DFT results

With r2SCAN, we obtain for Ga₂Fe₃(101̄1) (R3̄m) (10.1 Å thick film) a net magnetic moment μ of 1.51 Bohr magnetons per atom.
With PBEsol+SOC, we obtain for Co substituting for Fe (8-fold site) in Fe3Ni (P2/m) (16.7% Co) a N(E) within ~0.4 eV of EF of 0.966 states/eV per atom, a total spin moment per cell of 16.01 μB, a maximum atom-resolved spin moment of 2.590 μB and a maximum absolute local orbital moment of 0.063 μB.